First-principles data

Within HSE06, a •Si≡Si_2O centre near the interface of Si(001)/SiO₂/Al:HfO₂ (0.4 Å into the Si from interface 4, the lower (001) face of Si against SiO2, total charge 0, reaction: Si• + H2 → Si-H + H) (remark: one path at one site in one model; the released atom ends up bonded, not free; an end point may not be fully relaxed; this method missed its lab check) is found to have an apparent activation energy relative to the separated neutral dangling bond and gas-phase H₂ of 1.02 eV and a relative energy of the final state (zero: separated neutral dangling bond and H₂ gas molecule) of 0.08 eV.